Calculated properties

According to r2SCAN+rVV10, the reaction B-N + H2 → B-H + H-N of one molecule with one B-N bond in amorphous SiBCN with 8% H (modelled as Si28B24N54C8H10) (at one 1.46 Å bond picked for a low transition state, with the attacked B bonded to 1 N and 2 C, and the leaving N to 1 B and 2 Si at angles of 98° and 130° to the bond) (remark: this method missed its lab check on reaction energies; the glass is a bond-switching model; this glass's gap and easiest reactions may be those of defects; the attacked bond doesn't fully break) has a reaction energy relative to the gas-phase molecule and the pristine glass (negative = exothermic) of -0.66 eV.
At the HSE06-D3(BJ)//r2SCAN+rVV10 level, the reaction C2H2(g) → C2H2* (addition to dangling bonds; one C atom bonds to each site) at neighbouring atoms of two dimers in one row (bare Ge and bare Ge) on clean (001) surface of silicon with 2×1 periodicity (A = 2.36 nm² per surface cell) (remark: not checked against measurements) shows an E_ads before reaction (negative = bound) of -0.63 eV.
According to LDA, perovskite LaLuO3 ((001) film at +3% biaxial strain, space group P21/m, pseudocubic axes a ≤ b) (remark: not checked against measurements) has a lattice parameter a of 4.228 angstrom, a unit cell parameter b of 4.228 angstrom, a unit-cell edge length c of 4.016 angstrom, a Vf.u. of 71.73 Å3, a ⟨B–X–B⟩ angle (B = octahedral cation, X = bridging anion) of 142.2 degrees and a greatest deviation of any interaxial angle from 90° of 1.9 degrees.
At the TASK on r2SCAN geometries level, β-Ga₂O₃ (C2/m) with 8.33% W occupancy of the Ga sublattice (N_W = 3.2×10²¹ cm⁻³) (neutral dopant in a periodic supercell, site coordinated by 6 O, undoped r2SCAN lattice parameters, Cs site symmetry, without SOC) (remark: not checked against measurements) shows a doped-to-undoped conduction band velocity ratio at the filling level for one electron per dopant, corrected for supercell band folding of 0.95, a conduction-band spectral weight after unfolding, at the energy one electron per impurity atom would reach of 92 %, a fraction of conduction-band weight on tungsten at the level one electron per dopant would fill to of 3.2 % and a pre-doping CB weight on the replaced atom at EF for 1 e⁻ per dopant of 4.1 %.
At the ωB97M-V//PBE0-D3(BJ) level, the gas-phase reaction SiHMe3 + NH3 → SiHMe2(NH2) + CH4 shows an enthalpy change of the reaction at 298 K of -55.4 kJ/mol, a ΔG (298 K, 1 bar) of -56 kJ/mol, a ΔG (500 K, 1 bar) of -56 kJ/mol and a ΔG (700 K, 1 bar) of -56 kJ/mol.
At the rev-vdW-DF2 level, CH₃CCH* → CH₂CCH* + H* on the Si-terminated NiSi₂(111) surface shows a d(C–H) at the transition state for the bond being cleaved of 1.68 angstrom, a magnitude of the imaginary frequency at the transition state in the rigid-slab approximation of 924 1/cm, a net Bader charge on the adsorbate in the activated complex of -1.81 e and a ΔE_ZPE‡ for the forward reaction of -0.16 eV.
At the r2SCAN on r2SCAN+rVV10 geometries level, a C atom (bonded to 3 H and C; one of 9 alike) of gaseous tris(tert-butoxy)(hydroxy)silane (Si(OH)(OtBu)3) (isolated molecule) shows a Bader charge on C in the ground state of 0.00 e, a Bader charge on core-ionised C, counting the hole's positive charge of -1.14 e and a difference between the highest and lowest initial-state C 1s shifts of like atoms of 0.14 eV.
According to RPBE at r2SCAN's lattice, B on Si's site next to S on Si's site in diamond cubic Si [Fd-3m] (charge 0, C3v symmetry) has an average B–Si bond length (3 bonds of the defect B, 64-site supercell, single k-point) of 2.027 angstrom and an average S–Si bond length (3 bonds of the defect S, 64-site supercell, single k-point) of 2.353 angstrom.
At the rev-vdW-DF2 level, an ordered monolayer of the alcohol C18H38O (R-OH → RO* + ½ H2, R = octadecyl) on bare (110)-oriented molybdenum surface (1-molecule cell, 4.77 molecules/nm²) shows a number of gauche defects in the tails of 0 per cell, an average number of bonds to the surface of 3 per molecule and a bond length ⟨r(O_mol–Mo_surf)⟩ of 2.21 angstrom.
According to HSE06, Ta on La's site in hexagonal La2O3 [P-3m1] (with the pure elements as reservoirs) (remark: a hybrid suits this metal reservoir poorly; not checked against measurements) has a formation energy (charge -4, Fermi level at VBM) of 23.33 eV.
At the harmonic transition-state theory on r2SCAN+rVV10//rev-vdW-DF2 level, conversion of surface-bound cyclo[CH(O)CH₂CHCHCHCH] to cyclo[CH(O)CHCHCHCHCH] by O adatoms, with OH* as co-product, on Rh(111) (remark: the same calculation in rev-vdW-DF2 missed its lab check on barriers; a lower path, on which other bonds change too, may exist; the slab's lower magnetic state isn't used) shows a log10 of the site-normalized forward rate constant in s⁻¹ at unit coverages, 200 °C of 0.2, a log10 of the site-normalized forward rate constant in s⁻¹ at unit coverages, 300 °C of 2.5, a log10 of the site-normalized forward rate constant in s⁻¹ at unit coverages, 400 °C of 4.1 and a log10 of the reverse rate constant in s⁻¹ at 300 °C, per site at unit coverages of -1.1.
According to LAK ΔSCF on r2SCAN geometries, an O atom (neighbours Ga at 1.86 Å (which has 4 O), Ga at 1.90 Å (4 O), In at 2.26 Å (6 O); 2.5 Å from the defect) at interstitial H (charge -1; as H on metal; nearest metals Ga at 1.7 Å, Ga at 1.7 Å, Ga at 2.8 Å, Ga at 3.1 Å and Zn at 3.3 Å) in non-crystalline In–Ga–Zn oxide with [In]:[Ga]:[Zn] = 2:1:1 (remark: not checked against measurements; a learned potential made the glass; usually not the lowest form at this charge; without the cell's charged background, about 0.2 eV higher per unit of positive charge) has an O 1s core-level binding energy shift relative to the O average in the defect-free film of -0.01 eV.